Calculated properties

At the PBEsol level, Cd_Pd (site 1 of 2) in CuMgPd2 (space group I4/mmm, No. 139) (site fraction 1/16) shows a density of electronic states g(E) within roughly 0.4 eV on either side of the Fermi level of 0.286 states/eV per atom.
According to HSE06, Ta_Nb (site 2 of 2) in a sheet of Mo3Nb2Se10 (site fraction 1/4) has a density of electronic states g(E) within roughly 0.4 eV on either side of the Fermi level of 0.155 states/eV per atom.